DFT (r2SCAN) gives HfTi3Ge4Si4 in C2, #5 a Hf-site bond length averaged over the 10 nearest neighbours of 2.774 Å. DFT-PBEsol predicts that HfNiSi4 in P2/c, #13 has a Hf-site bond length averaged over the 10 nearest neighbours of 2.757 Å. DFT (r2SCAN) gives TiHfMoSi6 in P2, #3 a Hf-site bond length averaged over the 10 nearest neighbours of 2.714 Å. DFT (r2SCAN) predicts that Hf2GeSi3 in C2, #5 has a Hf-site bond length averaged over the 10 nearest neighbours of 2.824 Å.